Simulation summary

LiCr₂O₄ [P2/m, monoclinic] by r2SCAN → largest atomic moment 2.17 μB, magnetisation 0.94 T, size of the spin polarisation at Fermi level 100 %, lead of parallel spins over the best other order 10 meV per magnetic atom
UIrSi [Pnma, orthorhombic] by r2SCAN → largest atomic moment 2.21 μB, magnetisation 0.00 T, size of the spin polarisation at Fermi level 0.0 %, lead of parallel spins over the best other order -28 meV per magnetic atom
LiNb₂O₅(OH) [P1, triclinic] by r2SCAN+rVV10 → magnetic moment 0.00 μB per atom
KSr₂LaTe₄ [P2₁/m, monoclinic] by r2SCAN+rVV10 → magnetic moment 0.00 μB per atom